Calculated properties

Formula; Space group; Functional; Remark; Result
Cu3Al (001)/Zn3P2 (001) contact; -; r2SCAN+rVV10 with HSE06 band edges; this method failed a lab check: a barrier's change between two metals on one substrate; "electron injection barrier 0.786 eV; hole injection barrier 0.385 eV"
In0.9375Al0.0625As0.6875Sb0.3125/In0.125Ga0.875As0.1875Sb0.8125 on In0.25Ga0.75Sb(110); -; HSE06 + SOC; a layer has next to no gap; "conduction band discontinuity ΔEc (positive if higher in the second layer) 0.293 eV; valence band discontinuity ΔEv (positive if higher in the first layer) -0.327 eV; calculated band gap Eg of the first layer 0.0825 eV; calculated band gap Eg of the second layer 0.0479 eV"
TiAl (101) on top of KAuO2 (011); -; r2SCAN+rVV10; this method failed a lab check: work of separation; work of separation 4.72 J m⁻²
TiN (001)/TiO2-terminated cubic perovskite-type SrTiO3 (001); -; r2SCAN+rVV10; -; interfacial separation 1.91 Å
C2221 Y3TaO7(110) on P42/nmc ZrO2(101); -; r2SCAN+rVV10 with HSE06 band edges; -; "valence band discontinuity ΔEv (positive if higher in the film) 0.738 eV; conduction band discontinuity ΔEc (positive if higher in the film) 0.111 eV"
hexagonal BN (0001) on top of Mg4Ta2O9 (0001); -; r2SCAN+rVV10; -; "work of separation 0.519 J m⁻²; minimum distance across the interface d_min 2.48 Å; dipole potential step across the interface -0.620 eV"
Tm2O2S (0001) on top of Te2O5 (10-1); -; r2SCAN+rVV10; -; "work of separation 0.864 J m⁻²; minimum distance across the interface d_min 2.01 Å; dipole potential step across the interface -0.627 eV"
I4/mmm ZrH2(101) on Fdd2 Ba3P4(010); -; r2SCAN+rVV10; this method failed a lab check: work of separation; work of separation 0.902 J m⁻²
Ru2Si; #62; r²SCAN; -; V/N 13.0 Å³/atom
Cr (110)/anti-CdI2-type Ta2C (0001); -; r2SCAN+rVV10; -; "work of separation 5.35 J m⁻²; work of adhesion (lesser of the work of separation and twice the metal surface energy) 5.35 J m⁻²; interfacial separation 2.31 Å"
Mg2SiO4 (101) on top of AgIn5Se8 (001); -; r2SCAN+rVV10; -; "work of separation 0.669 J m⁻²; minimum distance across the interface d_min 2.15 Å; dipole potential step across the interface -0.204 eV"
YPd3 (110) on top of NbP (101); -; r2SCAN+rVV10; -; "work of separation 3.22 J m⁻²; minimum distance across the interface d_min 2.20 Å; ΔΦ (film relative to the substrate) -0.0191 eV"
Fm-3m LaS(100) on Cmcm ScGe2(010); -; r2SCAN+rVV10; -; "work of separation 1.92 J m⁻²; minimum distance across the interface d_min 3.02 Å; ΔΦ (film relative to the substrate) -3.07 eV"
P4/nmm SrTiN2(001) on P63/mmc MoSe2(0001); -; r2SCAN+rVV10 with HSE06 band edges; -; "valence band discontinuity ΔEv (positive if higher in the film) 0.549 eV; conduction band discontinuity ΔEc (positive if higher in the film) 1.06 eV"
Fm-3m K2Se(111) on P-4m2 Ga2AsP(100) [zincblende (110)], fit 3; -; r2SCAN+rVV10; -; "work of separation 0.219 J m⁻²; minimum distance across the interface d_min 3.14 Å; dipole potential step across the interface -1.10 eV"
AuSn4 (110)/HgCdO2 (100) contact; -; r2SCAN+rVV10 with HSE06 band edges; this method failed a lab check: a barrier's change between two metals on one substrate; "electron injection barrier -0.0911 eV; hole injection barrier 1.94 eV"
Nb (100) on top of MgTa2O6 (100); -; r2SCAN+rVV10; this method failed a lab check: work of separation; work of separation 1.96 J m⁻²
As2Te3 (100) on top of Ta3N5 (001); -; r2SCAN+rVV10; -; "work of separation 0.562 J m⁻²; minimum distance across the interface d_min 3.08 Å; dipole potential step across the interface -0.187 eV"
Ca (111) on top of RbSmS2 (10-14); -; r2SCAN+rVV10; -; "minimum distance across the interface d_min 2.76 Å; dipole potential step across the interface 0.889 eV"
Fm-3m MnS(100) on Fm-3m SrCl2(111), fit 3; -; r2SCAN+rVV10 with HSE06 band edges; -; "valence band discontinuity ΔEv (positive if higher in the film) 2.88 eV; conduction band discontinuity ΔEc (positive if higher in the film) -0.952 eV"
Sr2ZnN2 (001) covered by SrTiO3 (100); -; r2SCAN+rVV10 with HSE06 band edges; -; "valence band discontinuity ΔEv (positive if higher in the film) -1.09 eV; conduction band discontinuity ΔEc (positive if higher in the film) 0.623 eV"
amorphous HfO2 with a Re3Zr metal gate; -; r²SCAN; a learned potential made the glass; "Φm,vac (separated metal slab) 3.55 eV; work of separation with slabs frozen at the interface geometry 3.18 J m⁻²"
La10Si8O3 (10-10) on top of Ag (110); -; r2SCAN+rVV10; -; "work of separation 1.82 J m⁻²; minimum distance across the interface d_min 2.49 Å; ΔΦ (film relative to the substrate) -1.91 eV"
CH/SnSe vdW heterojunction; -; r2SCAN+rVV10 with HSE06 band edges; this method failed a lab check: barrier for holes; valence band discontinuity ΔEv (positive if higher in the bottom layer) 0.836 eV